Calculated properties

layered lithium chromium oxide (R-3m, No. 166) was studied in HSE06, where its calculated Eg (direct) equals 5.03 eV and its mass density equals 4.35 g/cc.
F5Pb2Rb (I4/mcm, No. 140) was studied in HSE06, where its calculated Eg (direct) equals 5.25 eV.
BaO6Ra2U (Fm-3m, No. 225) was studied in HSE06, where its calculated Eg (direct) equals 4.02 eV.
CsPbI3 (R-3) was studied in HSE06, where its calculated Eg (direct) equals 3.96 eV.
Cs2TlSrBr5 (Cmc21) was studied in r²SCAN, where its calculated Eg (direct) equals 4.22 eV.
Within HSE06, Br5LiW (C2/m, No. 12) is found to have a calculated Eg (direct) of 0.78 eV.
Within HSE06, AgF6InK2 (R-3, No. 148) is found to have a calculated Eg (direct) of 3.97 eV.
Within r²SCAN+rVV10, Cl6FeHf (P-31c, No. 163) is found to have a calculated Eg (direct) of 1.18 eV.